{"compound": "Al₇BN₈", "space_group": "Cm", "system": "Fe on the B site, an ordered alloy", "method": "r2SCAN meta-GGA", "remark": "this charge state isn't settled", "nearest-neighbour Fe–N distance, charge state -2 [Å]": 2.12, "iron displacement from the lattice site in the -2 charge state [Å]": 0.12}